DFT results

| formula | system | theory | remark | energy with respect to 0.25 rutile TiO2 + 0.75 rutile GeO2 [meV per formula unit] |
|---|---|---|---|---|
| rutile (001) TiO2/GeO2 SL | 1/3 cation-layer stacking, stress-free | HSE06 on r²SCAN+rVV10 geometries | not checked against measurements | 77.0 |